Simulation summary

Formula; Symmetry; Case; Theory; Remark; Result
wurtzite InN; P63mc; K on In's site; r2SCAN; this charge state isn't settled; "dNN(K–N) at q = +3 2.50 Å; magnitude of the K displacement from its lattice site for defect charge +3 0.83 Å; dNN(K–N) at q = +1 2.50 Å; magnitude of the K displacement from its lattice site for defect charge +1 0.02 Å; dNN(K–N) at q = 0 2.50 Å; magnitude of the K displacement from its lattice site for defect charge 0 0.09 Å"
monoclinic ordered Sc0.125Al0.875N; Cm, No. 8; K(i), an ordered alloy; HSE06; "the guest may have taken a host atom's site; this charge state isn't settled"; dNN(K–N) at q = -3 2.33 Å